First-principles data

In the lab, HgTe (F-43m) shows a = 6.46 Å (coloradoite, cubic). When HgTe (space group F-43m) is calculated with revPBE, the lattice constant a is 6.727 Å.